crystal & case & method & remark & harmonic wavenumber [cm-1] & harmonic wavenumber with D in place of H [cm-1] \\
\hline
α-cristobalite SiO₂(101) surface with 4.9 single silanol groups per nm² & band of the O-H stretch of hydrogen-bonded OH bonded to Si (one mode per cell) at the reacting site after the step O-H* + Hf(MeCp)2Me(OMe) → O-Hf(MeCp)Me(OMe)* + MeCpH, cell area 1.6 nm² & r2SCAN+rVV10 & such values missed their lab check in r2SCAN+rVV10; the product may have lower forms & 3255 & 2378 \\